Calculations on amorphous gallium zinc oxide (1:1 Ga:Zn) with one O replaced by Cl (on a threefold-coordinated O site with Ga (1.85, 1.89 Å) and Zn (1.97 Å) neighbors in the pristine host) with HISS (remark: a learned potential made the glass; not checked against measurements; one site in one model; one of its charges may have a lower form; includes a lasting rearrangement of the glass) yield a (−1/+1) CTL below the CBM of 0.02 eV.